[r2SCAN+D3(BJ)] SnMgO₂ [#99], pressurized to 8 GPa: lattice constant a = 3.745 angstrom, length of lattice vector c = 4.037 angstrom, density ρ = 5.134 g cm⁻³, average nearest-neighbor distance ⟨dNN⟩ = 2.013 angstrom, minimum first-shell coordination distance d_min of Mg = 1.967 angstrom, maximum first-shell bond length around magnesium = 1.967 angstrom
[DFT-PBEsol] FeCoPtNi [#47], +1.5% uniaxial deformation along [010]: lattice constant a = 3.566 angstrom, b = 3.671 angstrom, length of lattice vector c = 3.679 angstrom, density ρ = 12.71 g cm⁻³, average nearest-neighbor distance ⟨dNN⟩ = 2.559 angstrom, minimum first-shell coordination distance d_min of Ni = 2.559 angstrom
[DFT-PBEsol] Ti₂N₂O [#36], +0.75% equibiaxial strain in (010): lattice constant a = 10.10 angstrom, b = 5.912 angstrom, length of lattice vector c = 5.467 angstrom, density ρ = 2.843 g cm⁻³, average nearest-neighbor distance ⟨dNN⟩ = 1.845 angstrom, minimum first-shell coordination distance d_min of O = 1.816 angstrom
[DFT-PBEsol] ordered W₀.₅Mo₀.₅ [#25]: lattice constant a = 4.444 angstrom, b = 4.446 angstrom, length of lattice vector c = 6.280 angstrom, density ρ = 14.98 g cm⁻³, average nearest-neighbor distance ⟨dNN⟩ = 2.719 angstrom, minimum first-shell coordination distance d_min of W = 2.718 angstrom
[DFT-PBEsol] Zr2GeSiO8 [Pmmm]: lattice constant a = 3.025 angstrom, b = 6.511 angstrom, length of lattice vector c = 6.640 angstrom, density ρ = 5.221 g cm⁻³, average nearest-neighbor distance ⟨dNN⟩ = 1.923 angstrom
[DFT-PBEsol] LiCaSb [#129], +2% equibiaxial strain in (001): lattice constant a = 4.570 angstrom, length of lattice vector c = 7.135 angstrom, density ρ = 3.762 g cm⁻³, average nearest-neighbor distance ⟨dNN⟩ = 2.936 angstrom, minimum first-shell coordination distance d_min of Li = 2.830 angstrom, maximum first-shell bond length around lithium = 3.255 angstrom
[DFT-PBE] Sc₂InAlO₆ [#146], R3 atomic arrangement with 100% mixed pairs: lattice constant a = 5.286 angstrom, length of lattice vector c = 14.16 angstrom, density ρ = 4.764 g cm⁻³, average nearest-neighbor distance ⟨dNN⟩ = 1.998 angstrom
[DFT (r2SCAN)] ThAu₂Al₂ [#129]: lattice constant a = 4.397 angstrom, length of lattice vector c = 10.41 angstrom, density ρ = 11.22 g cm⁻³, average nearest-neighbor distance ⟨dNN⟩ = 2.699 angstrom, minimum first-shell coordination distance d_min of Th = 3.337 angstrom, maximum first-shell bond length around thorium = 3.432 angstrom
[DFT-PBE] HfTi3Si8 [Imm2]: lattice constant a = 3.589 angstrom, b = 7.206 angstrom, length of lattice vector c = 13.87 angstrom, density ρ = 5.062 g cm⁻³, average nearest-neighbor distance ⟨dNN⟩ = 2.520 angstrom, minimum first-shell coordination distance d_min of Hf = 2.676 angstrom
[DFT-PBEsol] LaAg₂ [#74], +1% equibiaxial strain in (010): lattice constant a = 4.840 angstrom, b = 7.051 angstrom, length of lattice vector c = 8.213 angstrom, density ρ = 8.405 g cm⁻³, average nearest-neighbor distance ⟨dNN⟩ = 2.926 angstrom, minimum first-shell coordination distance d_min of La = 3.207 angstrom
[rev-vdW-DF2] Sn₃Ge₂C₉ [#160], pressurized to 1.5 GPa: lattice constant a = 2.998 angstrom, length of lattice vector c = 63.81 angstrom, density ρ = 6.112 g cm⁻³, average nearest-neighbor distance ⟨dNN⟩ = 1.815 angstrom, minimum first-shell coordination distance d_min of Ge = 1.889 angstrom, maximum first-shell bond length around germanium = 1.985 angstrom
[DFT-PBE] ordered In₀.₅Ga₀.₅Se [#23], -1% equibiaxial strain in (001): lattice constant a = 6.552 angstrom, b = 7.914 angstrom, length of lattice vector c = 8.149 angstrom, density ρ = 5.383 g cm⁻³, average nearest-neighbor distance ⟨dNN⟩ = 2.688 angstrom, minimum first-shell coordination distance d_min of In = 2.635 angstrom